Within r²SCAN, a neutral Br vacancy in K2AuBr4 (space group No. 123) (periodic cell with 28 atoms) is found to have a near-Fermi-level density of states (DOS, window half-width ≈ 0.4 eV) of 0.266 states/eV per atom.
A neutral Pd antisite on the Sn site in LaPdSn (space group No. 157) (periodic cell with 27 atoms) was studied in LDA, where its near-Fermi-level density of states (DOS, window half-width ≈ 0.4 eV) equals 0.512 states/eV per atom.
Nb2NiAl3 (space group No. 194) was studied in GGA-PBEsol (remark: doubtful: the average over energy may be far from the value at the Fermi level itself, and can even change the other way), where its near-Fermi-level density of states (DOS, window half-width ≈ 0.4 eV) equals 0.486 states/eV per atom.
Within GGA-PBEsol, Ti3FeS6 (space group P-31c) is found to have a near-Fermi-level density of states (DOS, window half-width ≈ 0.4 eV) of 0.671 states/eV per atom, a spin polarization ratio near the Fermi energy of 7.98 % and a highest spin moment of any atom of 1.375 μB.
Within SG4, YCu2Al3 (space group No. 191) is found to have a near-Fermi-level density of states (DOS, window half-width ≈ 0.4 eV) of 0.284 states/eV per atom.
Within GGA-PBEsol, a neutral Ru-on-Si antisite in RuCo3Si8 (space group Fmmm) (24-atom cell) is found to have a near-Fermi-level density of states (DOS, window half-width ≈ 0.4 eV) of 0.429 states/eV per atom.
A neutral Hf-on-In antisite in MgHf4InN2 (space group P-6m2) (32-atom cell) was studied in HSE06, where its near-Fermi-level density of states (DOS, window half-width ≈ 0.4 eV) equals 0.394 states/eV per atom.
A neutral Mn vacancy in Cr5MnSi2 (space group No. 115) (periodic cell with 32 atoms) was studied in HSE06, where its near-Fermi-level density of states (DOS, window half-width ≈ 0.4 eV) equals 0.506 states/eV per atom.